Computed values

amorphous phase of In-Ga-Zn-O with 5:1:3 cation stoichiometry, O atom (neighbours Zn at 1.98 Å (which has 4 O), In at 2.12 Å (5 O), In at 2.17 Å (5 O), In at 2.26 Å (6 O)), quenched structure 4, no defects, broadening of 1 eV, energy axis shifted so the ZnO peak matches experiment by LAK with a full core hole on r2SCAN geometries (remark: not checked against measurements; a learned potential made the glass) => O K-edge XAS peak cross-section (1st of 2 peaks) 1.12 Mb, O K-edge absorption cross section at the 2nd of 2 peaks 0.63 Mb
amorphous InGaZnO4 of low density (4.75 g/cm³), O atom (neighbours Ga at 1.82 Å (which has 4 O), Zn at 1.92 Å (4 O), In at 2.05 Å (5 O)), defect-free, quenched sample 3, 1 eV broadening, energy scale calibrated to ZnO's measured peak by r2SCAN with a full core hole (remark: not checked against measurements; a learned potential made the glass) => O K-edge XAS peak cross-section (1st of 4 peaks) 1.03 Mb, O K-edge absorption cross section at the 2nd of 4 peaks 0.95 Mb, O K-edge absorption cross section at the 3rd of 4 peaks 0.43 Mb, O K-edge XAS peak cross-section (peak 4 of 4) 0.45 Mb
amorphous phase of In-Ga-Zn-O with 3:1:2 cation stoichiometry, O atom (neighbours In at 2.10 Å (which has 5 O), In at 2.19 Å (5 O), In at 2.20 Å (6 O), In at 2.22 Å (6 O)), quenched structure 1, no defects, broadening of 1 eV, energy axis shifted so the ZnO peak matches experiment by LAK with a full core hole on r2SCAN geometries (remark: not checked against measurements; a learned potential made the glass) => O K-edge XAS peak cross-section (1st of 3 peaks) 1.13 Mb, O K-edge absorption cross section at the 2nd of 3 peaks 0.73 Mb, O K-edge absorption cross section at the 3rd of 3 peaks 0.33 Mb
In-Ga-O in the amorphous phase (In:Ga at. ratio 1:1), O atom (neighbours Ga at 1.83 Å (which has 4 O), Ga at 1.83 Å (4 O), In at 2.27 Å (6 O)), quenched structure 3, no defects, broadening of 1 eV, energy axis shifted so the ZnO peak matches experiment by LAK with a full core hole on r2SCAN geometries (remark: not checked against measurements; a learned potential made the glass) => O K-edge XAS peak cross-section (1st of 3 peaks) 1.01 Mb, O K-edge absorption cross section at the 2nd of 3 peaks 0.79 Mb, O K-edge absorption cross section at the 3rd of 3 peaks 0.81 Mb